DFT results

HSE06 run on double perovskite NbDySr₂O₆, F(O), site 4e at 0.18 0.02 0.27 (remark: further charges may be stable; 4f levels left out) finished: (+/0) level relative to the valence band maximum = 4.49 eV, (+/0) level's depth below the conduction band minimum = 0.38 eV
PBE0 run on ordered Hf₀.₅Zr₀.₅O₂ [Pc], (V(O) + La(Zr)) complex, an ordered alloy finished: (2+/+) level relative to the valence band maximum = 0.81 eV, (+/0) level relative to the valence band maximum = 4.31 eV, (0/-) level relative to the valence band maximum = 4.94 eV, (-/3-) level relative to the valence band maximum = 5.60 eV
HSE06 run on LuSeO₃F [P2₁/m], Oᵢ finished: (0/2-) level relative to the valence band maximum = 3.35 eV, (0/2-) level's depth below the conduction band minimum = 2.07 eV
r²SCAN+rVV10 with HSE06 band edges run on HgTe [P3221], La on Hg's site (remark: further charges may be stable) finished: (+/-) level relative to the valence band maximum = 0.90 eV, (+/-) level's depth below the conduction band minimum = 0.05 eV